Simulation summary

formula  symmetry  system  functional  remark  result
CdZn₃Hg₂S₂Se₄  P1  -  HSE  -  Cd–neighbour distance averaged over the 4 closest atoms 2.593 Å
AgZnGaSe3  Cm  (010) surface, 4.0 Å film  HSE  -  calculated E_g (direct) 2.871 eV
AlWTi₂(110) slab  P4/mmm  6.8 Å thick film  r²SCAN+rVV10  -  vacuum work function 4.7 eV
Pt₄HfSr₂Ge₃  C222  -  DFT-LDA  -  density of states within about 0.4 eV of the Fermi energy 0.583 states/eV per atom
ordered Hf₀.₅Zr₀.₅NbSn(100) slab  I4mm  8.0 Å thick film  r²SCAN+SOC  -  density of states within about 0.2 eV of the Fermi energy 1.117 states/eV per atom
HfSeTe  Cm  nanosheet, 1-layer  HISS  doubtful: this k-mesh is coarse for a metal  CBM depth below vacuum 4.7 eV
Ga₇AsSb₆  Imm2  neutral V(Ga) (site 1 of 4), 28-site supercell, all Δμ = 0 relative to the elemental phases  r²SCAN  -  E_form 2.5 eV
ordered Mg₀.₂₅Zn₀.₇₅O(110) slab  Cmcm  11.0 Å thick film  DFT-LDA  doubtful: it includes the strain energy of another functional's geometry  surface energy per unit area 0.9 J/m2
MoNbSe₂Te₂  Cm  -  r²SCAN+D3(BJ)  -  length of lattice vector a 13.26 Å; unit-cell parameter b 3.511 Å; length of lattice vector c 6.081 Å; density ρ 7.142 g/cm³; average nearest-neighbor distance 2.610 Å; interaxial angle β in the conventional cell 98.73 °
PdGeSe₄  P2/m  nanosheet, 2-layer-thick film  r²SCAN+D3(BJ)  -  calculated E_g (direct) 0.692 eV
Pt₂Ru(001) slab  I4/mmm  11.7 Å thick film  HSE  -  density of states within about 0.2 eV of the Fermi energy 0.934 states/eV per atom
WTa₂(001) slab  Cmcm  9.2 Å thick film  r²SCAN  -  average nearest-neighbor distance 2.740 Å; film thickness measured between the outermost atomic centers 6.907 Å; minimum nearest-neighbour distance 2.720 Å
BiLuO₄(010) slab  P2/c  10.8 Å thick film  GGA-PBEsol  doubtful: the cells may differ in a second way, such as a distortion that only some of them made, so their differences needn't come from the stated change  ionization potential 7.2 eV
MnFr₃O₄  Imm2  Cl(O) (6-fold site), substitution level 1/16  r²SCAN  -  net magnetic moment of the simulation cell (spin only) 9 μ_B; highest spin magnetic moment among all atomic sites 2.316 μ_B
Ga₂Zn₇Sc₃  C2/m  -  HSE  -  calculated E_g 0.0 eV
ordered CdS₀.₅Se₀.₅  Pmmn  -  r²SCAN  -  length of lattice vector a 3.933 Å; unit-cell parameter b 5.578 Å; length of lattice vector c 7.882 Å; density ρ 6.450 g/cm³; average nearest-neighbor distance 2.742 Å; minimum nearest-neighbour distance 2.716 Å
6R-TaS₂  -  -  BEEF-vdW  -  density of states within about 0.4 eV of the Fermi energy 0.533 states/eV per atom
Rb2MnI6  Fm-3m  -  GGA-PBEsol  without LO-TO splitting  highest-frequency Γ mode without LO–TO splitting 211 cm^-1
BiSbOS₂  Cm  -  r²SCAN  -  effective mass of electrons 0.54 m_0
Hf3Ti2In3  P63/mcm  -  r²SCAN  -  density of states within about 0.4 eV of the Fermi energy 0.946 states/eV per atom
double perovskite BiNaCs₂Cl₆  -  I(Cl), substitution level 1/18  r²SCAN  -  substitution energy E_sub 1.1 eV
Ti4MnCo5  P4/mmm  -  GGA-PBEsol  -  c13 131.6 GPa; c33 285.3 GPa; c44 80.49 GPa; highest spin magnetic moment among all atomic sites 3.181 μ_B; polycrystalline Poisson's ratio ν (Hill average) 0.317; longitudinal sound velocity v_l (polycrystalline) 6.315 km s⁻¹
CuGa4AlTe8  P-42m  -  DFT-LDA  -  calculated largest gap near E_F 0.216 eV; calculated highest occupied to lowest unoccupied eigenvalue gap 0.216 eV
AuSn2Sb  R-3m  (10-10) surface, 4.8 Å film  GGA-PBEsol  -  average nearest-neighbor distance 2.771 Å; film thickness measured between the outermost atomic centers 4.986 Å; minimum nearest-neighbour distance 2.678 Å
InCuMg₂S₄  I4̄2m  -  PET-OMat-S (machine-learned potential)  -  lowest zone-center optical phonon frequency (negative if imaginary) 79.52 cm^-1
CaLi₂I₄(110) slab  C2/m  17.3 Å thick film  HSE  -  calculated E_g (direct) 4.960 eV
TaHoBa₂O₆  Fm3̄m  -  GGA-PBEsol  -  calculated largest gap near E_F 0.753 eV; calculated highest occupied to lowest unoccupied eigenvalue gap 0.753 eV
Ni₂Co₃Fe₂  -  slab model of the (100) surface, thickness t ≈ 8 Å (ordered-cell indices), Mn substitution at the outermost Fe sites  r²SCAN  -  density of states within about 0.2 eV of the Fermi energy 0.679 states/eV per atom; spin polarisation near the Fermi level -59.40 %; highest spin magnetic moment among all atomic sites 4.102 μ_B
BiInTe₂(112̄0) slab  R3̄m  9.0 Å thick film  HSE  doubtful: it includes the strain energy of another functional's geometry  surface energy per unit area 0.2 J/m2
CrV₅  Cmmm  -  GGA-PBEsol  without LO-TO splitting  highest-frequency Γ mode without LO–TO splitting 292 cm^-1
cherepanovite (RhAs)  -  (100) slab, 8.4 Å thick film  GGA-PBEsol  -  density of states within about 0.2 eV of the Fermi energy 0.653 states/eV per atom
TiMgO₃(100) slab  P1̄  15.1 Å thick film  HSE  -  ionization potential 6.5 eV